Simulation summary

RPBE-D3//r²SCAN+rVV10 gives Sn(NMe2)4 adsorbed on Si(100)-(2×1), with one F on each dimer atom (coverage 0.85 per nm², reacted: split into SnC6H18N3F (with F from the surface, unbound) and C2H6N (on Si), 1 Sn-N bond opened) (remark: not checked against measurements; other products may be lower) a reactive adsorption energy from the gas (negative if exothermic) of -1.07 eV.

HSE06 ΔSCF gives a Si atom (bonded to 3 C at 1.83 to 1.88 Å and 1 Si at 2.25 Å; bonded to the added Si; 1.3 Å into the 4H-SiC from the interface) at Si on C's site (charge 0; 0.2 Å into the amorphous SiO2 from the interface) in a stack of SiO₂ on (1-100) 4H-SiC (remark: atoms' shifts narrowly missed their lab check; one small model of the interface; the frozen core made Si's shifts 12% too large in test molecules) a core-level Si 2p binding-energy shift (relative to the mean line inside the 4H-SiC without the defect) of -0.71 eV.

HSE06 on r²SCAN geometries gives an O atom (bonded to 3 In; 2.90 Å from the defect) at an O vacancy holding one H (charge -1; as H on metal; the missing O was bonded to 3 In and 1 Zn; nearest metals In at 1.7 Å, Zn at 1.7 Å, In at 2.1 Å, In at 2.5 Å and Ga at 3.6 Å) in amorphous InGaZnO4 (remark: such values missed their lab check; a learned potential made the glass; it may ionize in a larger cell; metals trap two of the electrons, and in HSE06 such forms are almost never as stable as charge +1) a quadrupole coupling C_Q of ¹⁷O of 5.12 MHz.

LC-ωPBE-D3(BJ)/SMD//B3LYP-D4 gives the aqueous oxidation of the Si-H bond of SiH2(CH3)-H (a cluster model of hydrogen-rich SiC or SiCO) by peracetic acid (3 further explicit waters, etchant at 1 mol/L, multistep oxidation) (remark: this method missed its lab check) a Gibbs energy of the reactant complex relative to the separated reactants (25 °C) of 21.0 kJ/mol, a Gibbs energy of the first transition state relative to the separated reactants (Si-O forms, 25 °C) of 125.8 kJ/mol, a Gibbs energy of the intermediate relative to the separated reactants (adduct, 25 °C) of 118.3 kJ/mol, a Gibbs energy of the second transition state relative to the separated reactants (H-O forms, Si-H breaks, O-O breaks and H transfer, 25 °C) of 157.3 kJ/mol and a Gibbs energy of the product complex relative to the separated reactants (25 °C) of -409.9 kJ/mol.

optB88-vdW//rev-vdW-DF2 gives the reaction Ti(N(CH3)2)2Cl2* → Ti(N(CH3)2)Cl2* + N(CH3)2* on Si-terminated C54-TiSi2(111) precovered with 8.8 Cl per nm² (surface cell area 1.36 nm²) (remark: the same calculation in rev-vdW-DF2 missed its lab check on clean surfaces' barriers; the surface itself rearranges; counts from the reactant's rearranged layer; the top may be too high, as its layer is in a higher form than the reactant's; the search may have missed a lower arrangement of the layer; may include a further rebuilding of the surface; DFT didn't follow the whole path) an energy of the transition state relative to the gas-phase reactant of 3.11 eV.

HSE06 ΔSCF on r²SCAN+rVV10 geometries gives an O atom (in OH; bonded to H, and to Si of the surface; donating an H bond to N) of reacted HCOOH (split into OH (on Si) and CHO (on N and Si)) on bare (0001) face of beta-Si₃N₄ (at a coverage of 0.67/nm²) (remark: not checked against measurements; the surface is metastable, as it has a lower form; other products may be lower) a core-level O 1s binding-energy shift (relative to O bonded to H and C in gaseous HCOOH) of -3.30 eV.

LC-ωPBE-D3(BJ)/SMD//B3LYP-D4 predicts that the Si(SiH₃)₂F-H + H₂O₂ + NH₃ reaction in water oxidizing the Si-H bond (silicon cluster model) (3 additional explicit water molecules, 1 M preassociated etchant, stepwise oxidation) (remark: this method missed its lab check; the change with temperature is unreliable) has a log10 of the Eyring rate per bond in s⁻¹ (80 °C, 1 mol/L of preassociated etchant) of -1.6.

rev-vdW-DF2 gives the reaction MoO2(acac)2(g) + 6 SiH4(g) → Mo(s) + 10/3 CH3CCH(g) + 6 SiO(g) + 37/3 H2(g) (acac: acetylacetonate) (remark: this method missed its lab check, putting depositions too far uphill) an electronic reaction energy of 13.69 eV, a reaction free energy with each gas at 1 bar (200 °C) of 2.92 eV, a reaction free energy with each gas at 1 bar (300 °C) of 0.90 eV and a reaction free energy with each gas at 1 bar (400 °C) of -1.12 eV.

LDA predicts that a bilayer of GaSe-type Ga2SeTe (Te-Ga-Ga-Se from the bottom) on ZrSe2 midway between AbC AccA and AbC BaaB stacking (stacking notation starts at the bottom, capitals mark anions, common in-plane lattice imposed on the layers) (remark: not checked against measurements; rough, as the gap is nearly or fully closed) has an energy relative to AbC AccA stacking of 33.02 meV per unit cell, an interlayer spacing between the facing atomic planes of 3.204 Å and an electrostatic potential step (vacuum above minus below) of 145.0 mV.

transition-state theory on RPBE//r²SCAN+rVV10 gives the reaction O-SiH2Me* + H2O → O-SiHMe(OH)* + H2 (co-reactant's ligand exchange; following O-H* + SiH3Me → O-SiH2Me* + H2; the grafted Si is bonded to one O of the surface) on a-SiO₂ surface with an areal OH density of 4.1 × 10¹⁴ cm⁻² (1.45 nm² supercell) (remark: r2SCAN+rVV10 missed its lab check on barriers; one patch of a glass that a learned potential made) a log10 of the rate of crossing the barrier in s⁻¹ (from the gas at 1 Torr, per free site, 100 °C) of -14.8, a log10 of the rate of crossing the barrier in s⁻¹ (from the gas at 1 Torr, per free site, 200 °C) of -11.7, a log10 of the rate of crossing the barrier in s⁻¹ (from the gas at 1 Torr, per free site, 300 °C) of -9.6, a log10 of the rate of crossing the barrier in s⁻¹ (from the gas at 1 Torr, per free site, 400 °C) of -8.2, a log10 of the rate constant of crossing the barrier in s⁻¹ (from the adsorbed state, 100 °C) of -6.8 and a log10 of the rate constant of crossing the barrier in s⁻¹ (from the adsorbed state, 200 °C) of -3.1.

HISS predicts that a complex of substitutional B on the Ga site and a vacancy on the N sublattice in wurtzite gallium nitride in #186 (spin-polarized, total moment 0 μB at charge state +3 and 1 μB at charge state +2) (remark: one charge is never the lowest (negative U); such values missed their lab check) has a vertical emission energy if radiative (electron capture at charge +3) of 1.61 eV, a vertical photoionization energy (electron release from charge +2) of 3.78 eV, a vertical emission energy if radiative (hole capture at charge +2) of 0.28 eV and a vertical photoionization energy (hole release from charge +3) of 2.45 eV.

HSE06 gives a near-interface V_Si decorated with H at the Si₃N₄–Si(001) interface (3.8 Å deep in Si, measured from interface 1) (remark: one site in one model; one charge is only metastable; the passivant doesn't stay bonded at the defect; includes a wider rearrangement of the stack; its rebonding leaves an atom further out short of a bond; this method missed its lab check) a transition level above valence band of Si (+3/+2) of -0.32 eV and a transition level above valence band of Si (+2/+1) of -0.28 eV.

r2SCAN predicts that Ga at the Σ13 (320)[001] symmetric tilt grain boundary in fcc Cu (substituting for Cu 1.3 Å from the boundary plane, one solute atom per 0.69 nm²) (remark: this method missed its lab check) has a segregation energy from a substitutional site in bulk Cu (negative if bound) of -0.08 eV.

rev-vdW-DF2 predicts that Ru(CH₃)Cl(CO)₃ adsorbed on the Al/Ru termination of RuAl(110) (remark: this method missed its lab check) has a formation energy (against Ru(s), CH4(g), H2O(g), HCl(g) and H2(g)) of 2.15 eV.

r2SCAN gives a regular As-As bond with added H and F near the interface of Al2O3 on As-terminated In0.5Ga0.5As(001) (1.2 Å into the In0.5Ga0.5As from interface 1, the upper As-terminated (001) face of In0.5Ga0.5As against Al2O3) (remark: one site in one model; shallow levels aren't counted; includes a wider rearrangement of the stack) a stable charge across the gap of In0.5Ga0.5As of 0.00 e.

ωB97M-V//ωB97X-D3(BJ) gives the gas-phase dissociation InCl2(iPr-amd)⁺ → InCl2⁺ + iPr-amd (iPr-amd: N,N'-diisopropylacetamidinato) (remark: not checked against measurements) a dissociation energy at 0 K of 3.90 eV.